First-principles data

Q: What does r²SCAN shifted to the HSE06 gap give for F5OSn2 (C2/m)?
A: The refractive index at 589 nm (at 16° from a) is 1.67, the refractive index at 589 nm (along b) is 1.72 and the refractive index at 589 nm (at 10° from c) is 1.74.

Q: What does r²SCAN+U+rVV10 shifted to the HSE06 gap give for F8In2Ti (C2/m)?
A: The refractive index at 589 nm (along b) is 1.67, the refractive index at 589 nm (perpendicular to the ab plane) is 1.79 and the refractive index at 589 nm (along a) is 1.88.

Q: What does r²SCAN+rVV10 shifted to the HSE06 gap give for C10H10CdCl2N2S2 (C2/c)?
A: The refractive index at 589 nm (at 8° from c) is 1.69, the refractive index at 589 nm (along b) is 2.01 and the refractive index at 589 nm (nearly perpendicular to the bc plane) is 2.18.

Q: What does r²SCAN+rVV10 shifted to the HSE06 gap give for Ag2Rb2SnTe4 (Fmm2)?
A: The refractive index at 589 nm (along a) is 3.87, the refractive index at 589 nm (along b) is 2.91 and the refractive index at 589 nm (along c) is 4.36.